Simulation summary

Task: estimate the r²SCAN-D4//ωB97X-D3(BJ) result for the entrance-channel complex of the gas-phase RhH(PF3)3 + N2H4 → RhH(NH2)2(PF3)3 oxidative addition (singlet) (remark: not checked against measurements).
Answer: enthalpy at 298 K relative to the separated reactants -84.0 kJ/mol

Q: What does optB88-vdW//rev-vdW-DF2 give for N2H4 adsorbed on a (321) molybdenum surface already carrying 1.8 acetylacetonate groups per square nanometer (1.67 nm² cell, acac: acetylacetonate) (remark: the same calculation in rev-vdW-DF2 missed its lab check on clean surfaces; the layer has a lower arrangement that the search missed)?
A: The adsorption energy (negative if bound) is -1.75 eV.

Task: estimate the r²SCAN ΔSCF on HSE06 geometries result for an O atom (bonded to 2 Si at 1.65 to 1.66 Å with an angle of 160°; 2.8 Å from the defect's centre; 2.4 Å into the amorphous SiO2 from the Si0.5Ge0.5/SiO2 interface at the channel's upper face) at a Si dangling bond (backed by one Ge, one O and one Si) with added OH (charge 0; 0.2 Å into the amorphous SiO2 from the Si0.5Ge0.5/SiO2 interface at the channel's upper face) in a stack of HfO2/SiO2 on Si0.5Ge0.5(001) strained to Si (remark: atoms' shifts narrowly missed their lab check; one small model of the interface; the alloy is an ordered stand-in).
Answer: core-level O 1s binding-energy shift (relative to the same atom without the defect) 0.19 eV

Task: estimate the r²SCAN+rVV10 result for the band of the Si-O stretch of OH bonded to Si (mixed with the bend of OH bonded to Si; motion of the slab's own bonds; one mode per cell) at the reacting site after the step O-MoOCl3* + H2S → O-MoOCl2(SH)* + HCl (earlier: MoOCl4 binds at O-H and loses Cl as HCl) on low-cristobalite SiO2(101) (single-silanol coverage: 4.9 nm⁻²) (1.6 nm² cell) (remark: such values missed their lab check in r2SCAN+rVV10; the product may have lower forms).
Answer: harmonic wavenumber 943 cm-1

Q: What does r²SCAN give for interstitial P in ZrSiO4 (space group I41/amd)?
A: The Bader charge of the P atom (defect charge +3) is 2.45 e, the Bader charge of the P atom (defect charge +1) is 0.70 e, the Bader charge of the P atom (defect charge -1) is -0.49 e and the Bader charge of the P atom (defect charge -3) is -1.60 e.

Q: What does r²SCAN with semicore states give for a Ga atom (bonded to 4 O at 1.80 to 1.89 Å) (the higher in coupling of 2 such) in amorphous Ga-Zn mixed oxide with a molar Ga-to-Zn ratio of 1:5 (defect-free, quenched sample 3) (remark: such values missed their lab check; a learned potential made the glass)?
A: The quadrupole coupling C_Q of ⁷¹Ga is 11.9 MHz.

Task: estimate the ωB97M-V/SMD//B3LYP-D4 result for the Si-O bond-breaking step in wet etching of a silylated oxide or low-k film by aqueous HF2⁻ (cluster model Si(CH2CH2CF3)(CH3)2-OSiH3) (3 further explicit waters, etchant at 1 mol/L, associative path) (remark: this method missed its lab check).
Answer: Gibbs energy of the reactant complex relative to the separated reactants (25 °C) 35.2 kJ/mol, Gibbs energy of the first transition state relative to the separated reactants (Si-F forms and 2 H transfers, 25 °C) 84.4 kJ/mol, Gibbs energy of the intermediate relative to the separated reactants (adduct, 25 °C) 74.3 kJ/mol, Gibbs energy of the second transition state relative to the separated reactants (Si-O breaks and H transfer, 25 °C) 79.2 kJ/mol and Gibbs energy of the product complex relative to the separated reactants (25 °C) 28.2 kJ/mol

Q: What does r²SCAN+rVV10 give for RuO4 adsorbed on hydroxylated wurtzite ZnO(0001) with 5.6 bridging OH per nm² (coverage 0.92 per nm², intact) (remark: the gap nearly closes, so it's sensitive to the cell and method; the slab has an unscreened polarization field; a bond of the surface opens)?
A: The deformation energy of the surface is 0.46 eV, the deformation energy of the adsorbate is 0.27 eV, the interaction energy of the deformed adsorbate and surface is -1.92 eV, the nonlocal dispersion term of the adsorption energy is -0.35 eV, the zero-point energy change on adsorption is -0.02 eV and the highest harmonic wavenumber of the adsorbate is 937 cm-1.